Calculated properties

PBE0-D3(BJ) gives gaseous Fe(triaz)3 (triaz: 1,3-diisopropyltriazenido) (remark: a ground state's spin is unsure) a shortest Fe–N bond distance between the central atom and a ligand of 1.932 angstrom, a max. Fe-N bond length (central atom to ligand) of 1.952 angstrom, an intrinsic atomic orbital charge on the central Fe of 1.10 e and a Bader partial charge on the Fe centre of 1.47 e.
PBE0-D3(BJ) predicts that gaseous Fe(iPr-fmd)3 (iPr-fmd: N,N'-diisopropylformamidinato) (remark: a ground state's spin is unsure) has a shortest Fe–N bond distance between the central atom and a ligand of 2.091 angstrom, a max. Fe-N bond length (central atom to ligand) of 2.120 angstrom, an intrinsic atomic orbital charge on the central Fe of 1.70 e and a Bader partial charge on the Fe centre of 1.80 e.